Simulation summary

PBE0-D3(BJ)//ωB97X-D3(BJ) run on gas-phase ion-pair formation e⁻ + InMe2(SH) → InMe(SH)⁺ + CH3⁻ + e⁻ (remark: not checked against measurements) finished: 0 K thermochemical threshold energy = 9.18 eV
ωB97X-D3(BJ) run on gaseous AlMe2(OSiMe3)⁺, doublet, cation of: dimethyl(trimethylsiloxo)aluminium finished: ZPE = 5.061 eV
PBE0-D3(BJ)//ωB97X-D3(BJ) run on the gas-phase dissociative ionization e⁻ + CH2FO → CH2F + O⁺ + 2 e⁻, parent molecule: fluoromethoxy radical (remark: not checked against measurements) finished: 0 K thermochemical threshold energy = 18.24 eV
B3LYP-D4/C-PCM with 12 explicit outer waters run on [Ir(NH3)4(H2O)2]³⁺ complex in water, geometry: octahedral, multiplicity: 1 finished: average bond distance between iridium and ammine nitrogen = 2.083 Å, average Ir–OH₂ bond length = 2.119 Å, total number of HBs donated to the outer solvating waters = 11, number of H-bonds accepted by the solute from the outer waters = 0.00
r2SCAN-D4/SMD//B3LYP-D4 run on Si–N bond cleavage in the silicon nitride cluster model Si(NH2)2(OH)-NHSiH3 by HF with acetic acid in aqueous solution, with 3 extra water molecules treated explicitly, 1 mol L⁻¹ preassembled etchant, via an associative pathway (remark: this method missed its lab check; in ωB97M-V/SMD it lies below a neighboring minimum, so is no barrier from that side) finished: ΔG(separated reactants → TS2) at 25 °C (H transfer) = -58.7 kJ/mol
TASK on r2SCAN geometries run on InAs (F-43m) at a substitutional Mg doping level of 5.6×10²⁰ cm⁻³ (In-site dopant fraction x = 3.12%), regular array of uncharged dopant atoms, r2SCAN+rVV10-optimized cell of the undoped host, spin-orbit effects omitted (remark: not checked against measurements) finished: M_rms·V_cell for dopant scattering of holes (q = 0.52 Å⁻¹, states 0.24 eV from Ev) = 15 eV Å³
r2SCAN run on MnP-type palladium monosilicide, r2SCAN cell and atomic positions, with c > a > b finished: product of bulk resistivity and electron mean free path for current along a, with constant mean free path = 10.9 ×10⁻¹⁶ Ω m², resistivity–mean free path product for transport along b, constant-λ approximation = 15.2 ×10⁻¹⁶ Ω m², (ρ₀λ)_c, constant mean free path = 16.4 ×10⁻¹⁶ Ω m², resistivity-mean free path product ρλ in the constant-λ approximation (from the orientationally averaged conductivity) = 13.8 ×10⁻¹⁶ Ω m²
scalar-relativistic CCSD(T) run on pair of neutral Ca and Y atoms in vacuum, spin treatment: unrestricted, state: lowest found (remark: unlike r2SCAN's) finished: Nα − Nβ at R = 0.7 Å = 1, Nα − Nβ at R = 0.8 Å = 1, Nα − Nβ at R = 2 Å = 1, Nα − Nβ at R = 2.6 Å = 3, Nα − Nβ at R = 2.8 Å = 3
PBEsol run on TaN (tantalum nitride) (space group P-6m2, hexagonal), structure type WC, [0001] tensile test with a constant 2 GPa equal triaxial tensile prestress, otherwise relaxed, stress and strain zeroed after prestressing finished: true stress in tension at 1% strain = 7.67 GPa, true stress in tension at 2.5% strain = 18.5 GPa, true stress in tension at 5% strain = 34.9 GPa, true stress in tension at 7.5% strain = 49.5 GPa, true stress in tension at 10% strain = 62.5 GPa, true stress in tension at 12.5% strain = 73.9 GPa
r2SCAN ΔSCF on r2SCAN+rVV10 geometries run on uncovered (110) face of molybdenum, surface Mo atom (bonded to 10 Mo, and to 3 C of the adsorbate; 0.1 Å above the adsorbate-free surface's top heavy atom) beside intact adsorbed thiophene, surface coverage 0.89 nm⁻² (remark: its lab check passed, but had no case like this; at best metastable, as a reacted form is lower) finished: EB(Mo 3d5/2) (EF = 0, calibrated to one experimental line) = 227.81 eV, ΔBE(Mo 3d5/2) vs. the substrate peak = -0.08 eV, Mo 3d5/2 XPS shift due to initial-state effects, measured from the substrate's own peak = -0.02 eV, final-state contribution to the Mo 3d5/2 core-level shift relative to the substrate peak = -0.06 eV
LDA on rescaled PBEsol geometries run on RuAl (ruthenium aluminide) (space group Pm-3m, cubic), [010]-oriented step edge on the aluminum-terminated (100) face, unreconstructed, one layer high, from the vicinal (401) surface with terraces 11.9 Å wide, second lowest-energy edge termination in PBEsol at midway chemical potentials, whose least coordinated atom is Al with 8 neighbours, with 0.5 fewer Al atoms per period than the crystal and its terraces would have (remark: such dipoles came out smaller than the few measured ones) finished: step dipole moment per repeat unit (positive when it reduces the work function) = -0.640 D
PBE0-D3(BJ) run on gas-phase reaction WCp2H2 + H2O → WCp2H(OH) + H2 (remark: not checked against measurements; the barrier from the reactants' complex may be much higher) finished: enthalpy of activation, ΔH‡, at T = 298 K for a single step, with separated reactants as the zero of enthalpy = 202.3 kJ/mol, ΔS^‡ of the elementary step at 298 K and 1 bar, vs. separated reactants = -146 J/(mol K)
one-shot HSE06 on r2SCAN+rVV10 orbitals and geometries run on a free-standing (110) film of 6 cation layers cut from tetragonal (P42/nmc) HfO2, indexed on a 3.6 × 3.6 × 5.2 Å cell, with 1 H2O taken up on each face per 26 Å² cell (remark: the same calculation in r2SCAN+rVV10 missed its lab check; it may have no barrier to the lower form; the bare film was held to its symmetry; only metastable) finished: adsorption energy per H2O relative to the bare film (negative if favorable) = -1.784 eV
r2SCAN+rVV10 run on HCl/a-Al2O3 (coverage 9.9 nm⁻², clean starting surface), cell area 1.11 nm² (remark: a rebuilt layer, which a real surface needn't reach; one patch of a glass that a learned potential made) finished: valence band edge of the top half of the slab, referenced to the vacuum level = -8.31 eV, lowest unoccupied eigenvalue of the upper half of the slab, aligned to the vacuum level = -3.19 eV
r2SCAN run on amorphous In-Ga oxide (In:Ga = 1:1), H atom (of a hydroxyl; nearest O at 1.002 and 1.57 Å; its O has Ga at 1.90 Å (which has 4 O), Ga at 1.90 Å (4 O)) at an O vacancy holding two H (charge +2; as one H on metal and a hydroxyl; the missing O was bonded to 1 In and 2 Ga; nearest metals In at 2.0 Å, Ga at 2.2 Å, Ga at 2.2 Å, Ga at 3.2 Å and In at 3.3 Å) (remark: such values missed their lab check, which had only other elements; a learned potential made the glass; the structure isn't a minimum in HSE06) finished: ²H C_Q = 0.190 MHz, electric field gradient asymmetry parameter = 0.07
r2SCAN+rVV10 with HSE06 band edges run on 2H-molybdenum disulfide (space group P63/mmc, hexagonal), carbon-on-molybdenum substitution (remark: a charge may not be stable) finished: (-1/-2) thermodynamic transition level above the valence band edge = 1.18 eV, (-1/-2) thermodynamic transition level below the conduction band edge = 0.30 eV
r2SCAN run on an O vacancy with 2 N in place of 2 O beside it near the interface of amorphous SiO2 on amorphous InGaZnO4, 1.2 Å into the amorphous InGaZnO4 from interface 2 (remark: one site in one model; one charge is only metastable; the same calculation in HSE06 missed its lab check) finished: 0/-1 CTL referenced to the VBM of amorphous InGaZnO4 = 2.55 eV
PBE0-D3(BJ)//ωB97X-D3(BJ) run on gas-phase dissociative electron attachment e⁻ + GeMe2(NH2)2 → GeMe(NH2)2⁻ + CH3 (remark: not checked against measurements) finished: 0 K thermochemical threshold energy = 1.98 eV
r2SCAN run on InGaZnO4 in the amorphous state, O atom (bonded to 1 In and 2 Ga; 2.57 Å from the defect) at interstitial H (charge -1; as H on metal; nearest metals Zn at 1.7 Å, Ga at 1.7 Å, Zn at 2.7 Å, Ga at 3.2 Å and Ga at 3.2 Å) (remark: such values missed their lab check; a learned potential made the glass; usually not the lowest form at this charge) finished: electric quadrupole coupling constant C_Q of the O-17 nucleus = 5.06 MHz, electric field gradient asymmetry parameter = 0.72
transition-state theory on rev-vdW-DF2//r2SCAN+rVV10 run on bare Ru(0001), reaction RuO4 → RuO4* (between the inhibitors) at a full inhibitor layer of butanal (bound by butanal → C4H7O* + ½ H2; 3.8 per nm²), 1.57 nm² cell, gas at 10 Pa (remark: not checked against measurements; from a constrained structure, not a true saddle; the adsorbed precursor is ionized, so this holds only at about one per cell; the inhibitors move aside, over an unknown barrier; the top may be a constrained point on the way into the layer; with estimated vibrations) finished: common logarithm of the net per-site reaction rate in s⁻¹ at 150 °C, competition from other reactions ignored = 2.1, common logarithm of the net per-site reaction rate in s⁻¹ at 250 °C, competition from other reactions ignored = 1.9, common logarithm of the net per-site reaction rate in s⁻¹ at 350 °C, competition from other reactions ignored = 1.7
PBE0-D3(BJ)//ωB97X-D3(BJ) run on electron-induced heterolytic cleavage WH2 → WH⁺ + H⁻ in the gas phase (remark: not checked against measurements) finished: 0 K thermochemical threshold energy = 10.29 eV
DD-PBE0 on HSE06 geometries run on HfZrO4 (HZO) (space group Pc, monoclinic), lanthanum-on-zirconium substitution, polar orthorhombic phase, Hf and Zr in alternate (001) planes, charge +1, spin 1, about C1 symmetry, nucleus: La with 8 O at 2.29 to 3.00 Å, part of the defect, 4.72 Å from the atom with the most spin (remark: a lower, rearranged state exists; the defect's images may have set the spin's place) finished: net unpaired spin inside the atomic Voronoi polyhedron = 0.042 electrons
harmonic transition-state theory on optB88-vdW//rev-vdW-DF2 run on splitting of chemisorbed Ta(CH3)3Cl2 into adsorbed Ta(CH3)3Cl and a chlorine adatom on Si-terminated TaSi2(10-12) (remark: the same calculation in rev-vdW-DF2 missed its lab check on barriers) finished: log10 k_fwd (s⁻¹) at 200 °C = 10.5, log10 k_fwd (s⁻¹) at 300 °C = 10.9, log10 k_fwd (s⁻¹) at 400 °C = 11.3, log10 of the reverse rate constant in s⁻¹ at 300 °C, per site at unit coverages = 7.6, log10 of the reactive sticking probability at 300 °C = -1.8
transition-state theory on r2SCAN+rVV10 run on bare W(110), reaction Hf(OtBu)4 → C16H35HfO4* + H* (by C-H scission; Hf(OtBu)4 = tetrakis(tert-butoxo)hafnium) at a full inhibitor layer of butanal (bound by butanal → C4H7O* + ½ H2; 4.0 per nm²), less one molecule per cell,, 1.48 nm² cell, gas at 10 Pa (remark: not checked against measurements; assumes that the H is carried off; with estimated vibrations) finished: common logarithm of the net per-site reaction rate in s⁻¹ at 150 °C, competition from other reactions ignored = -3.2, common logarithm of the net per-site reaction rate in s⁻¹ at 250 °C, competition from other reactions ignored = -4.0, common logarithm of the net per-site reaction rate in s⁻¹ at 350 °C, competition from other reactions ignored = -4.5
rev-vdW-DF2 run on one B-for-Si substitution 5.3 Å deep in ZrSi2(021) with Si termination, axes c < a < b (remark: this method missed its lab check on pure metals) finished: E_form(B_Si) with respect to BH3(g) − 3/2 H2(g) and solid Si = 0.77 eV
ωB97M-V//ωB97X-D3(BJ) run on gas-phase dissociation InMe3(NH3)⁺ → InMe3 + NH3⁺ (remark: not checked against measurements) finished: dissociation energy (T = 0 K) = 3.27 eV
r2SCAN with HSE06 band edges + a polaron self-interaction correction run on ferroelectric lithium tantalate, ruthenium interstitial defect (remark: a lower state may be missing; less sure for a partly filled d or f shell; a charge may not be stable; the host's gap is unsure) finished: (+2/+1) thermodynamic transition level above the valence band edge = 4.51 eV, (+2/+1) thermodynamic transition level below the conduction band edge = 0.93 eV, (+1/0) thermodynamic transition level above the valence band edge = 4.54 eV, donor ionization energy (+1/0) = 0.90 eV
a collision-limit estimate on CCSD(T)//PBE0-D3(BJ) run on the gas-phase reaction AlBr3(NH3) → AlBr3 + NH3 (remark: not checked against measurements) finished: log10 of an upper bound on the high-pressure rate constant in s⁻¹ at 200 °C = 0.7, log10 of an upper bound on the high-pressure rate constant in s⁻¹ at 300 °C = 3.6, log10 of an upper bound on the high-pressure rate constant in s⁻¹ at 400 °C = 5.6
harmonic transition-state theory on optB88-vdW//rev-vdW-DF2 run on the reaction TiCl4* → TiCl3* + Cl* on Si-terminated C54-TiSi2(111) (remark: the same calculation in rev-vdW-DF2 missed its lab check on barriers) finished: log10 k_fwd (s⁻¹) at 200 °C = 10.5, log10 k_fwd (s⁻¹) at 300 °C = 10.9, log10 k_fwd (s⁻¹) at 400 °C = 11.2, log10 of the reverse rate constant in s⁻¹ at 300 °C, per site at unit coverages = 9.4, log10 of the reactive sticking probability at 300 °C = 0.0
PBEsol run on Ag at the Cu(111)/Ti(0001) coincidence interface, one solute per 0.66 nm² of interface, lattice-matched at 4:3 surface cells with a 30° twist, mismatch strain of -0.6% and -0.6% taken up by Ti (remark: not checked against measurements; an idealized interface, with no sites tried inside the Ti) finished: E_seg,min (from a bulk Cu substitutional site, negative if bound) = -0.11 eV
PBE0-D3(BJ)/SMD//B3LYP-D4 run on aqueous cleavage of the In-O bond of In(OH)2(H2O)-OGa(OH)2(H2O) (a cluster model of an oxide of In, Ga, Zn or Sn, such as IGZO or ITO) by F⁻, 3 additional explicit waters, etchant concentration 1 mol/L, via initial coordination of the entering group to the metal (remark: this method missed its lab check; includes the metal's uptake of water; the metal may hold too few waters; forms with a further bridge, which can be much lower, were left out) finished: Gibbs energy change ΔG for forming the prereaction complex from the separated reactants at 25 °C = -24.2 kJ/mol, ΔG‡(TS1) vs. separated reactants (In–F formation, 25 °C) = 4.8 kJ/mol, ΔG(INT) relative to isolated reactants (bond unbroken, new metal-bound group other than H₂O, T = 25 °C) = -28.4 kJ/mol, ΔG(isolated reactants → transition state 2) for cleavage of the In–O bond at 25 °C = -1.7 kJ/mol, Gibbs energy ΔG of the post-reactive complex relative to the reactants at infinite separation (25 °C) = -13.7 kJ/mol
ωB97M-V//ωB97X-D3(BJ) run on gaseous Ir(CO)(PH3), name: carbonyl(phosphine)iridium finished: contribution of iridium 5d atomic orbitals to the molecular orbital holding the excess electron in the relaxed anion = 76 %, contribution of iridium 6s atomic orbitals to the molecular orbital holding the excess electron in the relaxed anion = 18 %, RMS orbital radius of the additional electron in the relaxed negative ion = 1.4 Å